Simulation summary

[HSE06] ordered Ba0.75Sr0.25O (space group #166): calculated Eg = 3.58 eV
[r2SCAN] GeNiSb (space group #14): magnetization M = 0.00 Bohr magnetons per atom
[r²SCAN with independent particles and HSE06's gap] NaLuTe2 (space group R-3m), gap: HSE06, wavelength: 589, thickness: 500: polarization anisotropy of the absorption onset = 0.11 eV, abs. coeff. (589 nm) = 0.00 per μm, theoretical maximum solar cell efficiency for a film 500 nm thick = 1.4 %, ion-clamped dielectric constant within the independent-particle approximation (IPA) = 6.53
[VASP (PBE, rigid bands)] H/Ge2Si3/H under 1% tensile strain at an electron density of 6×10¹² cm⁻²: Stark shift of the band gap = 146 meV, gate voltage Vg = 1.10 V, capacitance equivalent thickness = 1.85 nm